Computed values

According to rVV10, C8H12O4 (P-1) (at 4 GPa) has a lowest q = 0 optical phonon frequency ν<sub>opt</sub> (minus sign if imaginary) of 100.1 cm^-1.

According to MACE-MPA-0 (machine-learned potential), Sn3Sc2Se3Te3 (C2/m) has a lowest q = 0 optical phonon frequency ν<sub>opt</sub> (minus sign if imaginary) of -73.31 cm^-1.

At the vdW-DF-C09 level, MgIrNiGa (F-43m, cubic) shows a lowest q = 0 optical phonon frequency ν<sub>opt</sub> (minus sign if imaginary) of 164.2 cm^-1.

According to DFT-PBEsol, Zr<sub>2</sub>Rh<sub>2</sub>GaAl (P-6m2, hexagonal) has a lowest q = 0 optical phonon frequency ν<sub>opt</sub> (minus sign if imaginary) of 88.65 cm^-1.

According to PET-OMat-S (machine-learned potential), RuPt<sub>4</sub>Zn (P4/mmm, tetragonal) has a lowest q = 0 optical phonon frequency ν<sub>opt</sub> (minus sign if imaginary) of 58.83 cm^-1.

According to PET-OMAD-S+D3(BJ) (machine-learned potential), C<sub>38</sub>H<sub>40</sub>Cl<sub>6</sub>N<sub>6</sub>O<sub>2</sub>S<sub>2</sub> (P-1, triclinic) has a lowest q = 0 optical phonon frequency ν<sub>opt</sub> (minus sign if imaginary) of 33.09 cm^-1.

At the DFT-HSE06 level, Ir<sub>2</sub>PtCu (P4/mmm, tetragonal) shows a lowest q = 0 optical phonon frequency ν<sub>opt</sub> (minus sign if imaginary) of 94.24 cm^-1.

According to Stillinger-Weber (force field), Cd<sub>6</sub>HgS<sub>7</sub> (R3m, rhombohedral) has a lowest q = 0 optical phonon frequency ν<sub>opt</sub> (minus sign if imaginary) of 34.65 cm^-1.

According to DFT (LDA), RhCo3 (Imm2) has a lowest q = 0 optical phonon frequency ν<sub>opt</sub> (minus sign if imaginary) of 153.8 cm^-1.

According to PET-OMat-S (machine-learned potential), Ba2PdLi3Ga4 (P-4m2) has a lowest q = 0 optical phonon frequency ν<sub>opt</sub> (minus sign if imaginary) of -34.72 cm^-1.

At the PET-OMat-S (machine-learned potential) level, LiMgLa<sub>2</sub>Ir<sub>2</sub>Si<sub>4</sub> (C222, orthorhombic) shows a lowest q = 0 optical phonon frequency ν<sub>opt</sub> (minus sign if imaginary) of 87.54 cm^-1.

According to DFT-HSE06, Zr<sub>3</sub>RhFe<sub>2</sub>Al<sub>3</sub> (P-62m, hexagonal) has a lowest q = 0 optical phonon frequency ν<sub>opt</sub> (minus sign if imaginary) of 124.4 cm^-1.

At the DFT-PBEsol level, Ca<sub>2</sub>Ni<sub>3</sub>Ga (R-3m, rhombohedral) shows a lowest q = 0 optical phonon frequency ν<sub>opt</sub> (minus sign if imaginary) of 56.43 cm^-1.

According to r2SCAN+D3(BJ)-ATM, HgHfN2 (P3m1) has a lowest q = 0 optical phonon frequency ν<sub>opt</sub> (minus sign if imaginary) of -69.86 cm^-1.

According to PET-OMat-S (machine-learned potential), LaCr12 (I4/mmm) has a lowest q = 0 optical phonon frequency ν<sub>opt</sub> (minus sign if imaginary) of 120.5 cm^-1.

At the SevenNet-0 (machine-learned potential) level, TiSiC<sub>2</sub> (R3m, rhombohedral) shows a lowest q = 0 optical phonon frequency ν<sub>opt</sub> (minus sign if imaginary) of 17.29 cm^-1.